In experiments on undoped La2O7Sn2 (pyrochlore, Fd-3m), the band gap is 4.5 eV.
Task: estimate the r²SCAN result for strontium substituting for lanthanum (SrLa) in pyrochlore La2O7Sn2 (1 in 8) (remark: doubtful: the moment doesn't fit the electron count, so bands are partly filled on this k-mesh).
Answer: calculated largest gap near E_F 3.500 eV and calculated HOMO-LUMO gap 0.000 eV